A neutral vanadium-on-ruthenium antisite in MoRuTaV (P4mm) (32-atom cell, μi = μi(pure element)) was studied in PET-MAD-S 1.6 (machine-learned potential), where its formation enthalpy equals 0.67 eV. Within MACE-MPA-0 (machine-learned potential), a neutral Ga vacancy in GaAl5 (P-3m1) (24-atom cell, Ga-rich) is found to have a formation enthalpy of 0.37 eV. A neutral aluminum self-interstitial in Al11CaRh (P-1) (26-atom cell, μi = μi(pure element)) was studied in SevenNet-l3i5 (machine-learned potential), where its formation enthalpy equals 1.31 eV. Within PET-OMAD-S (machine-learned potential), an iodine substitutional on chlorine in SCOC (Sr2CuO2Cl2) (I4/mmm) (1/10 substitution) is found to have an energy of substitution of 1.48 eV.